DFT results

crystal  space group  case  theory  remark  result
cubic Zr3Al  Pm-3m  -  r2SCAN with spin–orbit coupling  not checked against measurements  electron-phonon coupling strength λ 0.449; transport lambda from the Eliashberg transport spectral function, 2∫α²_trF(ω)/ω dω 0.445; logarithmic average phonon frequency ω_log 16.6 meV
tetragonal (P42/nmc) HfO2 with V on 6.25% of the cation sites and N on 3.12% of the anion sites  -  stress-free, one quasi-random Hf30V2O62N2 cell  HSE  not checked against measurements; the tetragonal cell is distorted, and is tetragonal only on average  smallest pseudocubic lattice constant 5.056 Å; pseudocubic lattice parameter b_pc, with a_pc ≤ b_pc ≤ c_pc 5.057 Å; largest of the three pseudocubic cell lengths 5.212 Å
the gas-phase dissociative ionization e⁻ + CaI2 → CaI + I⁺ + 2 e⁻  -  -  ωB97M-V//ωB97X-D3(BJ)  not checked against measurements  thermochemical threshold E_th(0 K) 14.01 eV
Zr3Cu2Zn  Fd-3m  r2SCAN structure  r²SCAN  -  Sharvin conductance per unit area through the (001) plane 0.409 ×10¹⁵ S/m²; Sharvin conductance per unit area through the (110) plane 0.406 ×10¹⁵ S/m²; Sharvin conductance per unit area through the (111) plane 0.410 ×10¹⁵ S/m²
adlayer of TaCp on Al-terminated Al3Ta(110)  -  surface cell area 1.86 nm²  rev-vdW-DF2  not checked against measurements; lies above a mixture of thinner and denser layers in rev-vdW-DF2  average formation energy per adsorbate with respect to solid Ta, CH4 gas and H2 gas, 1.6 adsorbates/nm² 4.75 eV; average formation energy per adsorbate with respect to solid Ta, CH4 gas and H2 gas, 2.2 adsorbates/nm² 4.82 eV
amorphous form of Ga2O3  -  Ga atom (with a share of the trapped electrons; neighbours O at 1.86, 1.93 and 2.11 Å; H at 2.04 Å; nearest metal Ga at 2.44 Å; 1.5 Å from the defect) at an O vacancy holding one H (charge -1; as H on metal; the missing O was bonded to 3 Ga; nearest metals Ga at 1.5 Å, Ga at 1.7 Å, Ga at 2.2 Å, Ga at 2.9 Å and Ga at 3.4 Å)  LAK on r2SCAN geometries  such values missed their lab check; a learned potential made the glass; metals trap two of the electrons, and in HSE06 such forms are almost never as stable as charge +1; includes a lasting rearrangement of the glass  gallium-71 quadrupolar coupling C_Q -40.5 MHz; quadrupolar asymmetry 0.56
initially bare amorphous InGaZnO4, after replacing 3.4 O per nm² by 2 Cl each  -  reaction O(surface) + 2 HCl(g) → 2 Cl(surface) + H2O(g), 1.16 nm² cell  rev-vdW-DF2//r2SCAN+rVV10  not checked against measurements; a rebuilt layer, which a real surface needn't reach; one patch of a glass that a learned potential made  avg. reaction energy, zero to current coverage -2.28 eV; mean energy of reaction for raising the coverage from 1.7 per nm² to this value -2.02 eV
reaction of Si(OH)3(N(CH3)2) with HF in water to form CH3(NHCH3) and SiF(OH)3  -  solutes in molecular (undissociated) form, 1 M in pure water, implicit solvation only  r2SCAN-D4/SMD//B3LYP-D4  checked against only a few measurements; the continuum hydrates HF too weakly  ΔG_rxn at 25 °C -102.7 kJ/mol
Cl substituting for Si at the coincidence interface of tetragonal MoSi2(110) with Ta-terminated WC-type TaN(0001)  -  one solute atom per 0.71 nm², matched at 4:9 surface cells, rotated by 0.1°, TaN strained by 2.8% and 2.5%  RPBE  the same calculation in r2SCAN missed its lab check; an idealized interface, with no sites tried inside the TaN; the conductor would break within itself first  free-surface minus interface segregation energy per solute atom (Rice-Wang, negative = embrittling), with the solute on the MoSi2 fracture surface -3.58 eV
aqueous-phase reaction between NH2OH and Si(OH)(OSiH3)3 forming Si(ONH2)(OSiH3)3 and H2O  -  solutes in molecular (undissociated) form, 1 M in pure water, implicit solvation only  r2SCAN-D4/SMD//B3LYP-D4  checked against only a few measurements  ΔG_rxn at 25 °C 11.8 kJ/mol
Cu atom inserted into amorphous Al2SiO5  -  charge state +2, averaged over the lowest-energy site in each cell  r²SCAN  this method missed its lab check; a learned potential made the glass  d_NN of Cu 1.90 Å
complex of Mo_Te and an adjacent in-plane V_Te in a free-standing 2H-phase MoTe2 monolayer  -  -  HSE  the same atoms are lower as another defect; the spin is unsure; may be a broken-symmetry spin state; such sites, shapes and spins missed their lab check  total spin magnetization for charge state +2 0.0 μ_B; total spin magnetization for charge state 0 0.0 μ_B; total spin magnetization for charge state -1 1 μ_B; total spin magnetization for charge state -2 2 μ_B
the gas-phase dissociative ionization e⁻ + TeMe(CF3) → TeMe⁺ + CF3 + 2 e⁻  -  -  CCSD(T)//ωB97X-D3(BJ)  not checked against measurements  thermochemical threshold E_th(0 K) 10.57 eV
gas-phase reaction Lu(OEt)3 → Lu(OH)(OEt)2 + C2H4  -  -  transition-state theory on PBE0-D3(BJ)  not checked against measurements  log10 of the HPL rate constant k∞ in s⁻¹ at 200 °C -17.0; log10 of the HPL rate constant k∞ in s⁻¹ at 300 °C -11.6; log10 of the HPL rate constant k∞ in s⁻¹ at 400 °C -7.9
orthorhombic HfSi  Pnma  (010) surface, axes: 6.9 × 3.8 × 5.2 Å  r2SCAN+rVV10//rev-vdW-DF2  not checked against measurements  electron work function 3.70 eV
gas-phase abstraction Ir(EtCp)(chd) + CH3 → Ir(cyclo[C(CHCH3)CHCHCHCH])(chd) + CH4  -  chd: 1,3-cyclohexadiene  ωB97X-D3(BJ)  -  reaction entropy change ΔS at 298 K and a pressure of 1 bar 4.1 J/(mol K); ΔZPVE from reactants to products 1.7 kJ/mol